Crystal & Space group & Functional & Remark & Energy of mixing from Mg2Si and Sr2Si in the Fm-3m structure [meV/atom] \\
\hline
Sr7MgSi4 & P-43m & DFT-PBEsol & doubtful: the cell and its end members may not have kept one structure & 36.70 \\